Calculated properties

Task: estimate the r2SCAN+U result for betaI-CoLi$_{2}$O$_{4}$Si.
Answer: magnetization M 0.00 μB per atom

Q: What does r2SCAN give for CGeLa$_{2}$O$_{7}$ (space group P-1, No. 2) (evaluated at temperature T = 300 K)?
A: The a-axis lattice thermal conductivity of a single 100 nm grain is 2.0 W/(m K), the grain-interior phonon thermal conductivity parallel to b at 100 nm grain size is 1.8 W/(m K) and the κ$_{L}$ along c in a single 100 nm grain is 1.7 W/(m K).